DFT results

CdSbO2Cl (P21/m), (010) surface, 10.0 Å film
functional: HISS+SOC
theoretical min. direct gap: 4.133 eV

ordered LaNiGe$_{0.5}$Si$_{0.5}$ (No. 187)
functional: MACE-MPA-0 (machine-learned potential)
shear modulus (VRH average): 22.39 GPa
E$_{VRH}$: 61.13 GPa
elastic stiffness constant C$_{11}$: 113.7 GPa
elastic stiffness constant C$_{12}$: 79.68 GPa
elastic stiffness constant C$_{13}$: 50.59 GPa
elastic stiffness constant C$_{33}$: 100.7 GPa

La$_{4}$Pt (No. 87), platinum-site silver, 1 in 5
functional: r²SCAN+SOC
density of electronic states g(E) within roughly 0.4 eV on either side of the Fermi level: 1.240 states/eV per atom

Pt$_{2}$CuIn (No. 139)
functional: PBEsol
elastic Debye temperature θ$_{D}$: 271.2 K

Ca$_{2}$PtGe$_{2}$ (No. 12), neutral germanium vacancy defect (4-fold site), 30-atom cell
functional: r2SCAN
density of electronic states g(E) within roughly 0.4 eV on either side of the Fermi level: 0.412 states/eV per atom

CaNiRuGe2 (I-4m2)
functional: MACE-MPA-0 (machine-learned potential)
remark: without LO-TO splitting
highest phonon wavenumber at q = 0 (without LO–TO splitting): 230 cm-1

Mn3Co2 (C2/c), (001) surface, 8.7 Å film
functional: PBEsol
remark: doubtful
surface energy: 3.80 J/m²

InGaAlSb3 (Amm2), (110) surface, 8.2 Å film
functional: r2SCAN
remark: doubtful: it includes the strain energy of another functional's geometry
surface energy: 0.38 J/m²